crystal	symmetry	case	theory	remark	result
In4Ga4SiP5Sb2	P3m1	far pair	PBEsol	-	calculated energy gap between occupied and unoccupied states 0.000 eV
Ba5Pd2Sn	Fmmm, #69	potassium-on-barium substitution (site 3 of 3), sublattice concentration 1/20	HSE06	doubtful: the moment doesn't fit the electron count, so bands are partly filled on this k-mesh	calculated energy gap between occupied and unoccupied states 0.000 eV; net μ_spin per cell 1.327 μ_B; maximum atom-resolved spin moment 0.019 μ_B
hexagonal GeSb4Te7	P-3m1	Co substituting for Ge, 1 in 4	LDA	-	calculated energy gap between occupied and unoccupied states 0.000 eV
wolframite-type ScNbO4	P2/c, #13	silver-on-niobium substitution, sublattice concentration 1/4	LC-ωPBE	-	calculated energy gap between occupied and unoccupied states 7.328 eV
SrZrPdTe3	P21/m	Fe substituting for Pd, 1 in 4	PBE0	doubtful: the moment doesn't fit the electron count, so bands are partly filled on this k-mesh	calculated energy gap between occupied and unoccupied states 0.000 eV; net μ_spin per cell 3 μ_B; maximum atom-resolved spin moment 3.113 μ_B
Li4SrBi2	R-3m, #166	neutral missing bismuth atom, 49 atoms/cell	r²SCAN	-	calculated energy gap between occupied and unoccupied states 0.000 eV
Cd7Se3Te4	R3m, #160	arsenic-on-tellurium substitution (site 1 of 4), sublattice concentration 1/12	HSE06	-	calculated energy gap between occupied and unoccupied states 0.000 eV
NiTeO4	Imma, #74	-	PBEsol	not the ground state	calculated energy gap between occupied and unoccupied states 0.150 eV; calculated largest energy gap near the Fermi level 0.445 eV
RbCaH6N3	C2/c, #15	neutral missing hydrogen atom (site 2 of 3), 44 atoms/cell	r²SCAN	-	calculated energy gap between occupied and unoccupied states 1.393 eV
Gd2Sn2O7	Fd-3m, #227	silicon-on-oxygen substitution (next to 4 Gd), sublattice concentration 1/28	DSH	-	calculated energy gap between occupied and unoccupied states 1.839 eV; net μ_spin per cell 58 μ_B; maximum atom-resolved spin moment 7.008 μ_B
CuMoO4	Cmcm, #63	neutral oxygen interstitial, 36 atoms/cell	HISS	-	calculated energy gap between occupied and unoccupied states 4.306 eV; net μ_spin per cell 6 μ_B; maximum atom-resolved spin moment 0.819 μ_B
scheelite-type BaWO4	-	iridium-on-tungsten substitution, sublattice concentration 1/4	HSE06	-	calculated energy gap between occupied and unoccupied states 1.835 eV; net μ_spin per cell 1 μ_B; maximum atom-resolved spin moment 0.464 μ_B